Calculated properties

We ran BEEF-vdW on substitutional Ni on the Pt site in rhombohedral intermetallic Sc4RhPt2Pd in R-3m (1 in 8) and found that its substitutional energy is 1.46 eV.
We ran WC on substitutional Sb on the Zn site in monoclinic cadmium zinc tungsten oxide (Cd2ZnWO6) in P21/c (1 in 4) (remark: doubtful: it includes the strain energy of another functional's geometry) and found that its substitutional energy is 2.50 eV.
When substitutional Bi on the Sc site in rocksalt ScSe in Fm-3m (1 in 16) is calculated with optB88-vdW (remark: doubtful: it includes the strain energy of another functional's geometry), the substitutional energy is 5.27 eV.
When substitutional I on the S site (site 3 of 3) in mohite (Cu2SnS3) (1 in 18) is calculated with MACE-MPA-0+D3(BJ) (machine-learned potential), the substitutional energy is 0.64 eV.
We ran r2SCAN on substitutional Ni on the W site (6-fold site) in monoclinic tungsten arsenide (W2As3) in C2/m (1 in 12) and found that its substitutional energy is 0.59 eV.
When substitutional Au on the Ag site in tetragonal zirconium silver selenide (Zr2AgSe4) in I41/amd (1 in 4) is calculated with HSE06, the substitutional energy is 0.54 eV.
When P substituting for N in Li8N2Te in I41md (1 in 8) is calculated with r2SCAN, the substitutional energy is -0.41 eV.
We ran PET-MAD-S 1.6 (machine-learned potential) on substitutional Pd on the Ag site (8-fold site) in triclinic intermetallic Mg3Ag3Zn2 in P-1 (1 in 12) and found that its substitutional energy is -1.11 eV.
We ran SevenNet-0 (machine-learned potential) on Pt substituting for V in B2 VRu in Pm-3m (1 in 16) and found that its substitutional energy is -0.16 eV.
When substitutional Y on the Sc site (next to 2 Cu and 10 Si) in orthorhombic scandium copper silicide (Sc2CuSi3) in Fmmm (1 in 12) is calculated with PBEsol, the substitutional energy is -0.26 eV.
We ran PET-OMat-S (machine-learned potential) on substitutional Hg on the Zn site in tetragonal ordered Cd0.5Zn0.5Te in P-4m2 (1 in 8) and found that its substitutional energy is 0.64 eV.
When Cd substituting for Ag in BaAgSb in P63/mmc (1 in 8) is calculated with vdW-DF2 (remark: doubtful: it includes the strain energy of another functional's geometry), the substitutional energy is 0.68 eV.
When substitutional Hg on the Al site in rhombohedral potassium silver aluminum fluoride (KAg2AlF6) in R-3 (1 in 4) is calculated with HSE06, the substitutional energy is 10.98 eV.
When Li substituting for Mn in CsMnAs in P4/nmm (1 in 8) is calculated with HSE06 (remark: doubtful: it includes the strain energy of another functional's geometry), the substitutional energy is 0.12 eV.
We ran r2SCAN on C substituting for N in Ti3GaN2 in P63/mmc (1 in 16) and found that its substitutional energy is 1.50 eV.
We ran r2SCAN on substitutional Pb on the In site in tetragonal intermetallic Hf2Au2In in P42/mnm (1 in 8) and found that its substitutional energy is 0.89 eV.
We ran PBEsol on substitutional F on the O site (site 2 of 3) in orthorhombic Y4S3O4 in Amm2 (1 in 12) (remark: doubtful) and found that its substitutional energy is 0.42 eV.
When substitutional Sn on the As site (site 1 of 4) in trigonal In5AlN2As4 in P3m1 (1 in 12) is calculated with PBEsol, the substitutional energy is 1.26 eV.
When Si substituting for Sb in BaZn2Sb2 in I4/mmm (1 in 10) is calculated with WC (remark: doubtful: it includes the strain energy of another functional's geometry), the substitutional energy is 0.40 eV.
When substitutional Bi on the Al site in CsCl-type PdAl (1 in 16) is calculated with optB88-vdW (remark: doubtful: it includes the strain energy of another functional's geometry), the substitutional energy is 2.54 eV.
We ran PET-OMat-S (machine-learned potential) on substitutional Te on the Sb site (site 1 of 2) in monoclinic ordered In0.75Ga0.25Sb in C2 (1 in 12) and found that its substitutional energy is -0.28 eV.
We ran AM05 on substitutional Ga on the Cd site in orthorhombic magnesium cadmium mercury telluride (MgCd2HgTe4) in Amm2 (1 in 8) (remark: doubtful: it includes the strain energy of another functional's geometry) and found that its substitutional energy is 0.71 eV.
We ran MACE-MPA-0 (machine-learned potential) on substitutional Rh on the Nb site in monoclinic potassium niobium oxide (KNbO3) in Pm (1 in 6) and found that its substitutional energy is 8.05 eV.
When substitutional Fe on the In site (next to 2 P and 2 Sb) in orthorhombic ordered InP0.75Sb0.25 in Pmm2 (1 in 16) is calculated with r2SCAN+rVV10, the substitutional energy is 1.29 eV.